First-principles data

Task: estimate the PBEsol+DMFT result for IrRh2 (I4_1/amd).
Answer: largest lasting magnetic moment of any d shell in the paramagnetic regime 0.106 μB, largest instantaneous d-shell magnetic moment 1.304 μB and mass enhancement factor 1.129

Q: What does PBEsol+DMFT give for Ge substituting for Al (next to 6 Al, 1 Co, 1 Cu and 4 W) in W4CoCuAl10 (Pmmm) (10% Ge)?
A: The largest lasting magnetic moment of any d shell in the paramagnetic regime is 0.985 μB and the largest instantaneous d-shell magnetic moment is 1.576 μB.

Task: estimate the PBEsol+DMFT result for Ge(Al) in WCrFeAl (F-43m) (sublattice concentration 1/8).
Answer: largest lasting magnetic moment of any d shell in the paramagnetic regime 0.623 μB and largest instantaneous d-shell magnetic moment 1.950 μB

Task: estimate the PBEsol+DMFT result for Li(Zn) in ordered Zr0.5Ti0.5Zn2 (F-43m) (sublattice concentration 1/16).
Answer: largest lasting magnetic moment of any d shell in the paramagnetic regime 1.234 μB and largest instantaneous d-shell magnetic moment 2.012 μB

Task: estimate the PBEsol+DMFT result for Vac(Al)× in V4AuAlC2 (P-6m2) (calculated in a cell of 32 atoms).
Answer: largest lasting magnetic moment of any d shell in the paramagnetic regime 0.170 μB and largest instantaneous d-shell magnetic moment 1.809 μB

Task: estimate the PBEsol+DMFT result for Ta3W2Mo (Cmmm).
Answer: largest lasting magnetic moment of any d shell in the paramagnetic regime 0.087 μB, largest instantaneous d-shell magnetic moment 1.726 μB and mass enhancement factor 1.022

Q: What does PBEsol+DMFT give for N(O) (site 1 of 8) in Ti2TaNbO8 (Cm) (sublattice concentration 1/32)?
A: The largest lasting magnetic moment of any d shell in the paramagnetic regime is 0.434 μB and the largest instantaneous d-shell magnetic moment is 1.421 μB.

Q: What does PBEsol+DMFT give for the (110) surface of Fe2AlSi (P4/mmm) (11.8 Å film)?
A: The largest lasting magnetic moment of any d shell in the paramagnetic regime is 1.048 μB, the largest instantaneous d-shell magnetic moment is 1.923 μB and the mass enhancement factor is 1.944.

Task: estimate the PBEsol+DMFT result for Zr2NbSi2 (P4/mbm).
Answer: largest lasting magnetic moment of any d shell in the paramagnetic regime 0.081 μB and largest instantaneous d-shell magnetic moment 1.744 μB

Q: What does PBEsol+DMFT give for a vanadium-on-Zr substitution (next to 6 S) in Zr3S4Se2 (P-3m1) (with 16.7% vanadium)?
A: The largest lasting magnetic moment of any d shell in the paramagnetic regime is 1.459 μB and the largest instantaneous d-shell magnetic moment is 2.153 μB.

Task: estimate the PBEsol+DMFT result for V(Mn)× (site 1 of 2) in Rb2Mn3S4 (C2/m) (calculated in a cell of 36 atoms) (remark: not the ground state).
Answer: largest lasting magnetic moment of any d shell in the paramagnetic regime 4.679 μB and largest instantaneous d-shell magnetic moment 4.715 μB

Task: estimate the PBEsol+DMFT result for the (100) surface of FeRh2Pt (I-4m2) (3.8 Å film).
Answer: largest lasting magnetic moment of any d shell in the paramagnetic regime 2.915 μB and largest instantaneous d-shell magnetic moment 3.058 μB

Task: estimate the PBEsol+DMFT result for a neutral Sr interstitial in SrNi2Ge (P63/mmc) (32-atom cell).
Answer: largest lasting magnetic moment of any d shell in the paramagnetic regime 0.066 μB and largest instantaneous d-shell magnetic moment 0.953 μB

Task: estimate the PBEsol+DMFT result for C(O) in SrRu2O6 (P-31m) (with 16.7% carbon).
Answer: largest lasting magnetic moment of any d shell in the paramagnetic regime 0.516 μB and largest instantaneous d-shell magnetic moment 1.721 μB

Q: What does PBEsol+DMFT give for Zn(Co) in full-Heusler MnCo2Si (sublattice concentration 1/16)?
A: The largest lasting magnetic moment of any d shell in the paramagnetic regime is 3.284 μB and the largest instantaneous d-shell magnetic moment is 3.487 μB.

Task: estimate the PBEsol+DMFT result for TaMoRh3Co3 (P-6m2).
Answer: largest lasting magnetic moment of any d shell in the paramagnetic regime 0.394 μB and largest instantaneous d-shell magnetic moment 1.800 μB

Task: estimate the PBEsol+DMFT result for ZrFe6P4 (P-6m2).
Answer: largest lasting magnetic moment of any d shell in the paramagnetic regime 0.265 μB and largest instantaneous d-shell magnetic moment 1.694 μB

Task: estimate the PBEsol+DMFT result for a vanadium-on-Cu substitution (site 1 of 3) in Cu2C3S3 (P-1) (sublattice concentration 1/8).
Answer: largest lasting magnetic moment of any d shell in the paramagnetic regime 2.690 μB and largest instantaneous d-shell magnetic moment 2.921 μB

Task: estimate the PBEsol+DMFT result for Ge(Al) in CoAl2S4 (I4_1/amd) (sublattice concentration 1/8) (remark: not the ground state).
Answer: largest lasting magnetic moment of any d shell in the paramagnetic regime 2.794 μB and largest instantaneous d-shell magnetic moment 2.841 μB

Q: What does PBEsol+DMFT give for Zr(Ta) (site 1 of 2) in Ta3V2CN4 (P-6m2) (sublattice concentration 1/12)?
A: The largest lasting magnetic moment of any d shell in the paramagnetic regime is 0.237 μB and the largest instantaneous d-shell magnetic moment is 1.732 μB.

Q: What does PBEsol+DMFT give for Na substituting for Co in CoPt3 (Pm-3m) (1 in 8)?
A: The largest lasting magnetic moment of any d shell in the paramagnetic regime is 1.730 μB and the largest instantaneous d-shell magnetic moment is 1.946 μB.

Q: What does PBEsol+DMFT give for Hf(V) in Cu3Au-type VPt3 (sublattice concentration 1/8)?
A: The largest lasting magnetic moment of any d shell in the paramagnetic regime is 1.442 μB and the largest instantaneous d-shell magnetic moment is 2.249 μB.

Q: What does PBEsol+DMFT give for the (10-10) surface of Ti5Ru (P63/mmc) (4.7 Å film)?
A: The largest lasting magnetic moment of any d shell in the paramagnetic regime is 0.312 μB, the largest instantaneous d-shell magnetic moment is 1.668 μB and the mass enhancement factor is 1.217.

Q: What does PBEsol+DMFT give for L12 Ni3Fe (Pm-3m)?
A: The largest lasting magnetic moment of any d shell in the paramagnetic regime is 2.526 μB and the largest instantaneous d-shell magnetic moment is 2.748 μB.